| compound | system | functional | remark | ¹⁷O C_Q [MHz] | quadrupolar asymmetry parameter η_Q |
|---|---|---|---|---|---|
| amorphous InGaZnO4 of low density (5.24 g/cm³) | O atom (bonded to 3 In and 1 Ga; 3.50 Å from the defect) at an O vacancy (charge +2; the missing O was bonded to 2 Ga and 1 Zn; nearest metals Zn at 2.3 Å, Ga at 2.5 Å, Ga at 2.7 Å, In at 3.3 Å and Ga at 3.8 Å) | DFT (r2SCAN) | such values missed their lab check; a learned potential made the glass; includes a lasting rearrangement of the glass | -2.51 | 0.72 |